DFT results

compound, case, theory, remark, log₁₀ of the rate coefficient in cm³ molecule⁻¹ s⁻¹ at 100 °C in the high-pressure limit, log₁₀ of the rate coefficient in cm³ molecule⁻¹ s⁻¹ at 200 °C in the high-pressure limit, log₁₀ of the rate coefficient in cm³ molecule⁻¹ s⁻¹ at 300 °C in the high-pressure limit, log₁₀ of the rate coefficient in cm³ molecule⁻¹ s⁻¹ at 400 °C in the high-pressure limit
gas-phase abstraction Ru(PhEt)(chd) + OH → Ru(cyclo[C(CH2CH2)CHCHCHCHCH])(chd) + H2O, "PhEt: ethylbenzene, chd: 1,3-cyclohexadiene", transition-state theory with Eckart tunneling on PBE0-D3(BJ)//ωB97X-D3(BJ), "not checked against measurements; overstated, as the saddle lies below the reactants", -11.5, -11.9, -12.1, -12.3
gas-phase reaction Hf(N(CH3)2)3Cp + C6H5OH → Hf(OC6H5)(N(CH3)2)3 + CpH, "second reactant: a molecular model of a phenolic hydroxyl; surface modeled: an oxidised carbon mask, or a resist", transition-state theory with Eckart tunneling on PBE0-D3(BJ)//ωB97X-D3(BJ), not checked against measurements, -22.2, -21.1, -20.3, -19.7